Q: What does r²SCAN give for polar o-ZrO2 with 6.25% of the cations replaced by Na and 4.69% of the O sites left vacant as compensation (stress-free, one quasi-random Zr30Na2O61 cell, single domain, axis 1 the long one and 3 along the polarization as counted from fluorite) (remark: not checked against measurements)?
A: The elastic constant C44 is 68 GPa, the elastic constant C55 is 65 GPa and the elastic constant C66 is 89 GPa.

Task: estimate the HSE result for Pca2₁ ZrO2 with La on 12.5% and W on 6.25% of the cation sites (stress-free, one quasi-random Zr26La4W2O64 cell, single domain, axis 1 the long one and 3 along the polarization as counted from fluorite) (remark: not checked against measurements).
Answer: elastic constant C44 66 GPa, elastic constant C55 46 GPa and elastic constant C66 82 GPa

Q: What does GGA-PBEsol give for Pca2_1 HfO2:(Al,Sc) with 3.12% Al and 3.12% Sc on the cation sublattice and 1.56% charge-compensating V_O on the O sublattice (stress-free, one quasi-random Hf30AlScO63 cell, single domain, axis 1 the long one and 3 along the polarization as counted from fluorite) (remark: not checked against measurements)?
A: The elastic constant C44 is 86 GPa, the elastic constant C55 is 79 GPa and the elastic constant C66 is 123 GPa.

Q: What does r2SCAN+rVV10 give for ferroelectric orthorhombic HfO2 (space group Pca21) with 3.12% of the anion sites occupied by S (stress-free, Hf32O62S2 cell, single domain, axis 1 the long one and 3 along the polarization as counted from fluorite) (remark: not checked against measurements)?
A: The elastic constant C44 is 85 GPa, the elastic constant C55 is 98 GPa and the elastic constant C66 is 138 GPa.

Q: What does GGA-PBEsol give for polar o-Hf0.5Zr0.5O2 with 6.25% of the cations replaced by Ba and 3.12% of the O sites left vacant as compensation ((111) film at 0% biaxial strain, one quasi-random Hf15Zr15Ba2O62 cell, single domain, axis 1 the long one and 3 along the polarization as counted from fluorite) (remark: not checked against measurements)?
A: The elastic constant C44 is 81 GPa, the elastic constant C55 is 74 GPa and the elastic constant C66 is 98 GPa.

Task: estimate the GGA-PBEsol result for Pca2₁ Hf0.5Zr0.5O2 with Sr on 3.12% and W on 3.12% of the cation sites (stress-free, one quasi-random Hf15Zr15SrWO64 cell, single domain, axis 1 the long one and 3 along the polarization as counted from fluorite) (remark: not checked against measurements).
Answer: elastic constant C44 82 GPa, elastic constant C55 80 GPa and elastic constant C66 119 GPa

Task: estimate the LDA result for polar orthorhombic (Pca2_1) HfO2, Ca on 3.12% of cation sites, compensating O vacancies on 1.56% of O sites, uncompensated O vacancies on 1.56% of O sites (stress-free, one quasi-random Hf31CaO62 cell, single domain, axis 1 the long one and 3 along the polarization as counted from fluorite) (remark: not checked against measurements).
Answer: elastic constant C44 89 GPa, elastic constant C55 92 GPa and elastic constant C66 127 GPa

Task: estimate the GGA-PBEsol result for polar orthorhombic (Pca21) ZrO2 with N on 1.56% of the anion sites and Cl on 1.56% of the anion sites (stress-free, Zr32O62NCl cell, single domain, axis 1 the long one and 3 along the polarization as counted from fluorite) (remark: not checked against measurements).
Answer: elastic constant C44 78 GPa, elastic constant C55 82 GPa and elastic constant C66 116 GPa